formula  case  theory  remark  d(Mo_ads–Mo_surf), shortest [Å]
Mo(C6H6)2 adsorbed on bare Mo(110)  coverage 0.89 per nm², intact  vdW-DF2  partly dissociated, with a bond stretched by over 18%  2.55